First-principles data

Task: estimate the r²SCAN result for monoclinic CuAl5Se8 (space group #5) (for T = 300 K).
Answer: κ_lat 6.2 W/m-K, lattice thermal conductivity κl in the absence of isotopic disorder 6.3 W/m-K, lattice thermal conductivity at a crystallite size of 100 nm 2.9 W/m-K, lattice component of thermal diffusivity 3.9 mm²/s, isochoric heat capacity Cv 1.57 MJ/(m³ K) and mode-heat-capacity-weighted average anharmonic linewidth as a percentage of frequency 1.0